Calculated properties

Calculations on AgLiCl2 in No. 141 with LDA yield an electron effective mass m* of 0.37 m_e.
With r2SCAN, we obtain for Ti2Sc2O7 in No. 12 (uniaxial [100] strain of +1.5%) an electron effective mass m* of 3.14 m_e.
With PBEsol, we obtain for Al3PAsSb in No. 156 an electron effective mass m* of 0.33 m_e.
Calculations on Al2GaAs3 in I-4m2 (+3% biaxial strain in the (110) plane, other dimensions held) with SCAN yield an electron effective mass m* of 0.08 m_e.
With PBEsol, we obtain for Hf3Si3N8 in No. 146 an electron effective mass m* of 0.99 m_e.
With r2SCAN, we obtain for CdPbSSe in No. 156 an electron effective mass m* of 0.28 m_e.
With r2SCAN, we obtain for SnZrO4 in No. 5 (+1.5% biaxial strain parallel to (001)) an electron effective mass m* of 0.73 m_e.
With LDA, we obtain for h-BN in P63/mmc an electron effective mass m* of 0.50 m_e.
Experiment gives AlCuS2 (I-42d) an electron mass of 0.12 m_e (single crystal, exciton reflectivity analysis). With PBEsol, we obtain for AlCuS2 in No. 166 an electron effective mass m* of 0.38 m_e.
With PBE, we obtain for GaInAg2O4 in No. 187 an electron effective mass m* of 0.28 m_e.
With LDA, we obtain for GeBi2Sb2Te7 in P-3m1 (remark: doubtful: the gap is so narrow that the bands may be inverted) an electron effective mass m* of 0.10 m_e.
Calculations on GaAl2N3 in P63mc with PBEsol yield an electron effective mass m* of 0.26 m_e.
Calculations on InGaSe2 in P-3m1 (-2.4% biaxial strain in the (0001) plane) with PBE+D3(BJ) yield an electron effective mass m* of 0.11 m_e.
Calculations on Cd3SSeTe in No. 44 (constrained to the Hg3SSeTe lattice) with TPSS yield an electron effective mass m* of 0.08 m_e.
Calculations on ordered CdSe0.75Te0.25 in No. 8 (strained +2.25% in shear between [010] and [100]) with SCAN yield an electron effective mass m* of 0.08 m_e.
Calculations on Hf2SnBaO6 in No. 25 with GLLB-SC yield an electron effective mass m* of 0.87 m_e.